Calculated properties

Hf2Fe3Co (space group P63/mmc) by DFT-r2SCAN => bulk modulus 155 GPa
ZnMoN2 (space group P63mc) by DFT-HSE06 => calculated E_g (direct) 2.07 eV